## orthorhombic MgAuZn₂ in Cmcm
r2SCAN meta-GGA results
worst-axis resistivity scaling figure of merit ρ0 × λ: 18.7 ×10⁻¹⁶ Ω m²

## K2NaMgBr5 in Cmc21
r2SCAN+rVV10 shifted to the HSE06 gap results
refractive index for 589 nm light polarised parallel to the a-axis: 1.73
refractive index nb at 589 nm: 1.75
refractive index for 589 nm light polarised parallel to the c-axis: 1.74

## tetragonal Ru₂NbIn in P4/mmm
r2SCAN meta-GGA results
Vzz(Ru): -4.43 ×10²¹ V/m²
Ru quadrupolar asymmetry parameter ηQ: 0.00
magnitude of the Ru quadrupole coupling constant: 49.3 MHz
frequency of the uppermost Ru NQR line: 14.8 MHz
Vzz(Nb): 3.92 ×10²¹ V/m²
Nb quadrupolar asymmetry parameter ηQ: 0.00

## monoclinic Rb₂(AsF₆)F₂ in C2/m
r2SCAN meta-GGA results
VBM offset between the two spin channels: 0.48 eV
absolute difference between majority- and minority-spin CBM energies: 2.89 eV

## NaVP2Se6 in C2
r2SCAN+rVV10 results
convex hull distance ΔE_hull: 0.0 meV per atom
energy of cohesion: 3.52 eV per atom
mass per unit volume: 4.15 g/cm³

## trigonal K₃BiTa₂O₉ in P3̄m1
r2SCAN meta-GGA results
cell volume per atom: 13.2 Å³/atom

## monoclinic La₂PN in P2/c
r2SCAN meta-GGA results
average partial charge on lanthanum by Bader partitioning: 1.74 e
average partial charge on phosphorus by Bader partitioning: -1.74 e
average partial charge on nitrogen by Bader partitioning: -1.74 e

## monoclinic CaZn₂Cl₆ in C2/m
r2SCAN+rVV10 results
theoretical lowest direct bandgap: 4.70 eV